Ba5Bi2P (C2/c) by r2SCAN+rVV10 -> EFG tensor eigenvalue Vzz for Bi 7.80 ×10²¹ V/m², bismuth electric field gradient (EFG) asymmetry parameter 0.98, absolute value of the nuclear quadrupole coupling constant of bismuth 79.6 MHz, highest ν_NQR(Bi) 12.2 MHz, EFG tensor eigenvalue Vzz for P 1.77 ×10²¹ V/m², phosphorus electric field gradient (EFG) asymmetry parameter 0.79